First-principles data

1. MgAlPO [P2]: r2SCAN+rVV10 energy of formation -1.8 eV per atom